Calculations on a (001) slab of tetragonal indium metal (In) [I4/mmm] (4.3 Å thick film) with PBE+D3(BJ) (remark: doubtful: it includes the strain energy of another functional's geometry) yield a surface energy of 0.68 J m-2. Measurements on In (I4/mmm) find a mean surface energy of 0.674 J/m² (high temperature, near melting point).

With RPBE, we obtain for a nanosheet of trigonal titanium disulphide (TiS2) [P-3m1] (1L) (remark: doubtful) a N(E) within ~0.2 eV of E_F of 0.146 states/eV per atom.

Calculations on W3MoS7Se [P3m1] with r2SCAN+D3(BJ) yield a lattice parameter a of 3.184 Å and a cell parameter along the c axis of 24.94 Å.

With PBE, we obtain for a hcp palladium(0001) slab [P6_3/mmc] (9.3 Å thick film) a nearest-neighbor distance averaged over all atoms of 2.768 Å, a slab thickness between the outermost nuclei of 6.917 Å and a shortest interatomic contact of 2.768 Å.